Calculated properties

[transition-state theory on HSE06-D3(BJ)//r²SCAN+rVV10] amorphous Si3N4 with 4.3 NH2 and 4.3 NH per 100 Å² of surface, reaction RuO4 → RuO4* (in which the surface's Si-N bond parts) at a full inhibitor layer of 2,2,6,6-tetramethyl-3,5-heptanedione (enol) (bound by Hthd + NH2* → C11H19O2* + NH3; 1.7 per nm²), 1.16 nm² cell, gas at 10 Pa (remark: not checked against measurements; a structure isn't fully relaxed; from a constrained structure, not a true saddle; its edge-sharing tetrahedra may be unusually reactive; its electronic state is in doubt; one patch of a glass that a learned potential made; other bonds change too; the slab has a lower form; with estimated vibrations): log10 of the rate constant of the reaction from the adsorbed state in s⁻¹ (250 °C) = -12.1
[transition-state theory on ωB97M-V//r²SCAN+rVV10] amorphous HfO2 with 6.7 OH per nm², reaction O-[C3H9Si]* + Hf(NMe2)4 → O-Hf(NMe2)3* + [C3H9Si]NMe2 (Hf(NMe2)4 = tetrakis(dimethylamido)hafnium) at a full inhibitor layer of methoxytrimethylsilane (bound by SiMe3(OMe) + H* → SiC3H9* + CH4O; 2.5 per nm²), less one molecule per cell,, 1.19 nm² cell, gas at 10 Pa (remark: not checked against measurements; one patch of a glass that a learned potential made; with estimated vibrations): log10 of the rate constant of the reaction from the adsorbed state in s⁻¹ (250 °C) = -5.8
[transition-state theory on rev-vdW-DF2//r²SCAN+rVV10] (2×1)-reconstructed Si(100) with each dimer capped by one OH and one H (OH groups all on the same side of the row), reaction O-[C3H9Si]* + Ru(EtCp)2 → O-Ru(EtCp)* + [C3H9Si]EtCp (Ru(EtCp)2 = bis(ethylcyclopentadienyl)ruthenium) at a full inhibitor layer of (dimethylamino)trimethylsilane (bound by SiMe3(NMe2) + H* → SiC3H9* + C2H7N; 3.4 per nm²), less one molecule per cell,, 1.18 nm² cell, gas at 10 Pa (remark: not checked against measurements; from a constrained structure, not a true saddle; with estimated vibrations): log10 of the rate constant of the reaction from the adsorbed state in s⁻¹ (250 °C) = -35.7
[transition-state theory on rev-vdW-DF2//r²SCAN+rVV10] clean Mo(110), reaction Mo(NtBu)2(NMe2)2 → Mo(NtBu)(NMe2)2* + NtBu* (Mo(NtBu)2(NMe2)2 = bis(tert-butylimido)bis(dimethylamido)molybdenum) at a full inhibitor layer of acetylacetone (enol) (bound by Hacac → C5H7O2* + ½ H2; 3.3 per nm²), 1.54 nm² cell, gas at 10 Pa (remark: not checked against measurements; from a constrained structure, not a true saddle; its electronic state is in doubt; the inhibitors move aside, over an unknown barrier; with estimated vibrations): log10 of the rate constant of the reaction from the adsorbed state in s⁻¹ (250 °C) = -55.2
[transition-state theory on optB88-vdW//r²SCAN+rVV10] clean Cu(111), reaction Hf(NEtMe)4 → Hf(NEtMe)3* + NEtMe* (Hf(NEtMe)4 = tetrakis(ethylmethylamido)hafnium) at a full inhibitor layer of acetic acid (bound by AcOH → C2H3O2* + ½ H2; 6.7 per nm²), less one molecule per cell,, 1.48 nm² cell, gas at 10 Pa (remark: not checked against measurements; the inhibitors move aside, over an unknown barrier; with estimated vibrations): log10 of the rate constant of the reaction from the adsorbed state in s⁻¹ (250 °C) = -1.5
[transition-state theory on optB88-vdW//r²SCAN+rVV10] amorphous SiO2 surface bearing 4.1 OH groups per nm², reaction MoOF4 → MoOF3* + F* at a full inhibitor layer of acetic acid (bound by AcOH + OH* → C2H3O2* + H2O; 3.4 per nm²), less one molecule per cell,, 1.45 nm² cell, gas at 10 Pa (remark: not checked against measurements; one patch of a glass that a learned potential made; the slab has a lower form; with estimated vibrations): log10 of the rate constant of the reaction from the adsorbed state in s⁻¹ (400 °C) = 2.0
[transition-state theory on rev-vdW-DF2//r²SCAN+rVV10] bare W(110), reaction WCl5 → WCl4* + Cl* at a full inhibitor layer of aniline (bound by aniline → C6H6N* + ½ H2; 2.0 per nm²), less one molecule per cell,, 1.48 nm² cell, gas at 10 Pa (remark: not checked against measurements; with estimated vibrations): log10 of the rate constant of the reaction from the adsorbed state in s⁻¹ (400 °C) = 11.1
[transition-state theory on ωB97M-V//r²SCAN+rVV10] hydroxylated m-ZrO2(-111) with 4.5 bridging OH/nm², reaction O-H* + HfCl4 → O-HfCl3* + HCl at a full inhibitor layer of butanal (bound by butanal + H* → C4H9O*; 3.0 per nm²), 1.33 nm² cell, gas at 10 Pa (remark: not checked against measurements; a lower path may exist; from a constrained structure, not a true saddle; the top may be a constrained point on the way into the layer; with estimated vibrations): log10 of the rate constant of the reaction from the adsorbed state in s⁻¹ (250 °C) = -2.2